Calculated properties

| Formula | Symmetry | Case | Method | Remark | Result |
|---|---|---|---|---|---|
| Al5InN6 | P4/mmm | - | BLYP | - | hole effective mass (harmonic mean over directions) 0.472 m_e |
| GeSi2O6 | C222, No. 21 | ε_[001] = +1.6%, uniaxial | DFT (PBE) | doubtful: the differences between the cells may be largely numerical noise or rounding | hole effective mass (harmonic mean over directions) 2.774 m_e |
| cuprous aluminum tetrachloride (CuAlCl4) | P2/m, No. 10 | ε_[100] = -1.2%, uniaxial | PBE+D4 | doubtful | hole effective mass (harmonic mean over directions) 4.239 m_e |
| LaYAl2O6 | I-42m, No. 121 | ε_[001] = -3%, uniaxial | DFT (PBE) | doubtful | hole effective mass (harmonic mean over directions) 2.145 m_e |
| GeBi3SbTe7 | P3m1 | - | rev-vdW-DF2 | - | hole effective mass (harmonic mean over directions) 0.071 m_e |
| Sr2OCl2 | Cmmm, No. 65 | - | DFT (r2SCAN) | doubtful | hole effective mass (harmonic mean over directions) 2.257 m_e |
| MoSeTe | P6_3mc, No. 186 | at p = 4 GPa | rev-vdW-DF2 | - | hole effective mass (harmonic mean over directions) 1.010 m_e |
| Cs3MgBr5 | I4/mcm, No. 140 | - | TPSS | doubtful | hole effective mass (harmonic mean over directions) 2.417 m_e |
| Ga3Al2Sb5 | I-4m2, No. 119 | - | WC | doubtful: the gap is so narrow that the bands may be inverted | hole effective mass (harmonic mean over directions) 0.049 m_e |
| Ga2AlPAs2 | I-4m2, No. 119 | -3.6% equibiaxial strain in (100) | r2SCAN+D3(BJ) | - | hole effective mass (harmonic mean over directions) 0.232 m_e; E_strained − E_unstrained 32.45 meV/atom; mean biaxial stress (tension positive) -6.735 GPa |
| WMoO6 | P4cc | -0.75% biaxial strain in the (001) plane | DFT (LDA) | doubtful | hole effective mass (harmonic mean over directions) 1.261 m_e |
| W4S3Se4Te | Cm | +1.6% uniaxial strain along [010] | GFN1-xTB (tight binding) | doubtful: it relaxed to a cell whose proportions differ from the given one's by over 8% | hole effective mass (harmonic mean over directions) 0.709 m_e; E_strained − E_unstrained 2.643 meV/atom; applied uniaxial stress (σ > 0 for tension) 2.839 GPa |